DFT results

Crystal	Case	Theory	Remark	Result
MgO:Be (rock salt, 3 Be_Mg in 16 f.u.)	clamped single-domain crystal at 0 K, lowest-energy atomic arrangement found, optimized at zero stress, space group Cm, referred to pseudocubic axes a ≤ b ≤ c	r2SCAN+rVV10 with PBEsol's Born charges and ε∞	this method missed its lab check; r2SCAN+rVV10 misses the rise in permittivity seen in real (Be,Mg)O films	lowest principal static dielectric constant 8.78; intermediate principal static dielectric constant 9.08; maximum principal static relative permittivity 9.54
hydroxylated monoclinic HfO2(-111) surface (2.3 terminal OH/nm², 2.3 bridging OH/nm²)	C atom (in C13H17HfO; bonded to H, 2 C and Hf; one of 8 alike) of the adsorbed product of the step O-H* + Hf(MeCp)2Me(OMe) → O-Hf(MeCp)2(OMe)* + CH4, adsorbate coverage of 0.76 per nm²	PBEsol ΔSCF on r2SCAN+rVV10 geometries	not checked against measurements; the product may have lower forms	core-level C 1s binding-energy shift (relative to C bonded to H, 2 C and Hf in gaseous Hf(MeCp)2Me(OMe), 1.42, 1.42 and 2.50 Å from its heavy neighbours) -0.11 eV
the gas-phase dissociation Y(SiH3)3 → Y(SiH3)2 + SiH3	-	CCSD(T)//ωB97X-D3(BJ)	not checked against measurements	dissociation energy at 0 K 2.51 eV
wurtzite Al0.67Sc0.33N alloyed with Ga at 8.33% of the cation sites	(0001)-oriented film at -2% biaxial strain, single Al28Sc16Ga4N48 special quasirandom structure	DFT (PBEsol)	not checked against measurements	a-axis lattice parameter 3.206 angstrom; c-axis lattice parameter 5.132 angstrom
Ti-doped antipolar orthorhombic Pbca HfO2 with 18.8% of the cation sites occupied by Ti	zero external stress, random alloy modelled by one Hf26Ti6O64 SQS	DFT-LDA	not checked against measurements	ΔE relative to the polar Pca2_1 phase -13.3 meV per formula unit
low-density amorphous structure of InGaZnO4 at 5.53 grams per cubic centimetre	O atom (bonded to 1 In and 2 Ga; 2.80 Å from the defect) at interstitial H (charge +1; as a hydroxyl; nearest metals In at 2.6 Å, In at 2.6 Å, In at 2.7 Å, Ga at 2.8 Å and Ga at 2.8 Å)	DFT (r2SCAN)	such values missed their lab check; a learned potential made the glass; includes a lasting rearrangement of the glass	¹⁷O QCC (C_Q) 6.14 MHz; quadrupolar asymmetry 0.12
amorphous GaZnO_x (Ga/Zn = 5/1)	Ga atom (neighbours O at 1.81, 1.82, 1.83 and 1.88 Å; nearest metal Ga at 2.97 Å; 2.27 Å from the defect) at an O vacancy holding one H (charge 0; as H on metal; the missing O was bonded to 3 Ga; nearest metals Ga at 1.8 Å, Ga at 1.9 Å, Ga at 2.3 Å, Ga at 2.9 Å and Ga at 3.3 Å)	DFT (r2SCAN)	a learned potential made the glass; this form is never the stable one in HSE06	local s spin magnetization inside the PAW sphere 0.006 electrons; p-projected spin density integrated over the atomic PAW sphere 0.005 electrons; d-projected spin population within the atomic PAW sphere 0.001 electrons
amorphous SiO2 of ordinary density, built by bond switching	reaction Si-O + NH3 → Si-NH2 + H-O of one molecule with one Si-O bond, at one 1.64 Å bond picked for a low product, with the attacked Si bonded to 4 O, and the leaving O to 2 Si at an angle of 143° to the bond	rev-vdW-DF2 on r2SCAN+rVV10 geometries	barely checked against measurements; the glass is a bond-switching model; probably about 0.2 eV too low, to judge by coupled cluster on molecules	reaction barrier measured from the free molecule and the empty glass 0.74 eV; barrier to reaction from the molecule's energetically most favourable state beside the bond 1.14 eV